{"formula": "amorphous In2O3", "case": "nearest metal to an H on metal at an O vacancy holding two H (charge +2)", "xc": "LAK ΔSCF on r2SCAN geometries", "remark": "not checked against measurements; a learned potential made the glass", "scatter (1σ) of the core-level In 3d binding-energy shift (over 4 sites where that is In) [eV]": 0.17}
{"formula": "the gas-phase dissociative ionization e⁻ + AlMe2(O2CH) → AlMe2 + O2CH⁺ (rearranged) + 2 e⁻", "xc": "B2GP-PLYP-D3(BJ)//ωB97X-D3(BJ)", "remark": "not checked against measurements", "thermochemical threshold energy at 0 K [eV]": 13.49}
{"formula": "α-trisilicon tetranitride", "case": "B_i defect", "xc": "DD-RSH-CAM", "remark": "a lower state may be missing; a charge may not be stable; a further charge may be stable; the carriers may be the host's own; this method missed its lab check", "lowest stable charge [e]": -5}
{"formula": "single Co adatom on Mn-substituted Cu(100) (Mn in 1/4 of the top layer)", "xc": "r2SCAN+rVV10", "remark": "this method missed its lab check on metal adatoms; the added element's arrangement is assumed", "adsorption energy from the free atom (negative if bound) [eV]": -3.431}
{"formula": "Cl2 on 1 ML fcc-site H preadsorbed on Ru(0001)", "case": "coverage 0.99 per nm², reacted: split into 2 × Cl (on Ru), 1 Cl-Cl bond opened", "xc": "rev-vdW-DF2", "remark": "not checked against measurements; other products may be lower", "reactive adsorption energy from the gas (negative if exothermic) [eV]": -1.95}
{"formula": "a Si dangling bond (backed by three O) near the interface of nitrided SiO2 on Si(001)", "case": "5.8 Å into the amorphous SiO2 from interface 1, total charge 0, reaction: Si-H → bare Si + H on a nearby anion", "xc": "HISS + transition-state theory with a kT/h prefactor", "remark": "one path at one site in one model; the same calculation in HSE06 missed its lab check", "log10 of the zero-point-corrected forward rate per second (at 125 °C)": -35.6, "log10 of the zero-point-corrected forward rate per second (at 400 °C)": -15.6, "log10 of the zero-point-corrected reverse rate per second (at 125 °C)": -1.4, "log10 of the zero-point-corrected reverse rate per second (at 400 °C)": 4.7}
{"formula": "a-In-Zn-O (cation ratio In:Zn = 1:1)", "case": "O atom (bonded to 1 In and 3 Zn; 3.55 Å from the defect) at interstitial H (charge -1; as a hydroxyl; nearest metals Zn at 2.4 Å, Zn at 2.4 Å, Zn at 2.5 Å, In at 2.7 Å and In at 3.0 Å)", "xc": "LAK on r2SCAN geometries", "remark": "such values missed their lab check; a learned potential made the glass; it may ionize in a larger cell; metals trap two of the electrons, and in HSE06 such forms are almost never as stable as charge +1", "quadrupole coupling C_Q of ¹⁷O [MHz]": -1.57}
{"formula": "Ru_i in amorphous HfSiO4", "case": "defect charge 0, energetically preferred site of each cell, arithmetic mean over cells", "xc": "PBEsol on r2SCAN geometries", "remark": "not checked against measurements; a learned potential made the glass", "solution energy (against bulk Ru) [eV]": 4.15, "solution energy (against a free Ru atom) [eV]": -3.62}
{"formula": "amorphous indium gallium zinc oxide with an atomic ratio of In:Ga:Zn = 2:1:3", "case": "In atom (bonded to 5 O at 2.01 to 2.32 Å), defect-free quenched configuration #2", "xc": "r²SCAN", "remark": "such values missed their lab check, which had only other elements; a learned potential made the glass", "quadrupole coupling C_Q of ¹¹⁵In [MHz]": 258, "field-gradient asymmetry η": 0.75}
{"formula": "zincblende gallium(III) arsenide", "case": "I_As defect, q = +2", "xc": "GGA-PBEsol", "on-site force constant of I (in any direction) [eV/Å²]": 4.0}
{"formula": "substrate-free Hf0.5Zr0.5O2 film 2 cation layers thick, cut parallel to the (111) plane of the monoclinic P21/c crystal", "case": "cations ordered in alternating Hf and Zr planes, 4 H2O per surface, in-plane cell area 49 Å²", "xc": "r2SCAN+rVV10", "remark": "not checked against measurements; sensitive to the arrangement of H", "mean bond length of O bound to 3 cations (at the face with the lower vacuum level) [Å]": 2.11, "mean Bader charge of O bound to 3 cations (at the face with the lower vacuum level) [e]": -1.31, "mean bond length of O bound to 4 cations (at the face with the lower vacuum level) [Å]": 2.18, "mean Bader charge of O bound to 4 cations (at the face with the lower vacuum level) [e]": -1.35, "mean bond length of OH bound to 1 cation (at the face with the lower vacuum level) [Å]": 2.14, "mean Bader charge of OH bound to 1 cation (at the face with the lower vacuum level) [e]": -0.70}
{"formula": "α-cristobalite SiO2(101) with a single-silanol density of 4.9 nm⁻²", "case": "band of the bend of OH bonded to Mo (mixed with the bend of OH bonded to Si; one mode per cell) at the reacting site after the step O-MoCl4* + H2O → O-MoCl3(OH)* + HCl (earlier: MoCl5 binds at O-H and loses Cl as HCl), 1.6 nm² surface cell", "xc": "GGA-PBEsol", "remark": "not checked against measurements; the product may have lower forms", "infrared intensity (per cell, field normal to the surface) [km/mol]": 33}
{"formula": "bimolecular gas-phase exchange HfCl4 + SiH(CH3)3 → HfHCl3 + SiCl(CH3)3", "xc": "transition-state theory with Eckart tunneling on r2SCAN-D4//ωB97X-D3(BJ)", "remark": "not checked against measurements", "log10 of the rate constant in cm³ molecule⁻¹ s⁻¹ (100 °C, high-pressure limit)": -27.9, "log10 of the rate constant in cm³ molecule⁻¹ s⁻¹ (200 °C, high-pressure limit)": -25.1, "log10 of the rate constant in cm³ molecule⁻¹ s⁻¹ (300 °C, high-pressure limit)": -23.3, "log10 of the rate constant in cm³ molecule⁻¹ s⁻¹ (400 °C, high-pressure limit)": -22.0}
{"formula": "gas-phase abstraction pathway from AlH(CH3)2 + OH to Al(CH3)2 + H2O", "xc": "PW6B95-D3(BJ)//ωB97X-D3(BJ)", "remark": "the same calculation in ωB97M-V missed its lab check on activation energies; the saddle lies below the separated products", "activation enthalpy at 298 K (from separated reactants, doublet path) [kJ/mol]": -156.0}
{"formula": "loss of one F ligand from Al(CH3CH(CH2)CH3)F2* to form Al(CH3CH(CH2)CH3)F* + F* on γ-TiAl(110) (Al-terminated)", "xc": "RPBE//rev-vdW-DF2", "remark": "this method puts whole depositions too far uphill", "reaction energy (each species adsorbed separately) [eV]": 0.42}
{"formula": "Ni2Ge", "sg": "Pnma", "case": "r2SCAN structure, axes b < a < c", "xc": "LAK", "product ρλ of resistivity and mean free path (constant mean free path, along a) [×10⁻¹⁶ Ω m²]": 11.3, "product ρλ of resistivity and mean free path (constant mean free path, along b) [×10⁻¹⁶ Ω m²]": 12.2, "product ρλ of resistivity and mean free path (constant mean free path, along c) [×10⁻¹⁶ Ω m²]": 13.6, "product ρλ of resistivity and mean free path (constant mean free path, from the conductivity's mean over directions) [×10⁻¹⁶ Ω m²]": 12.3}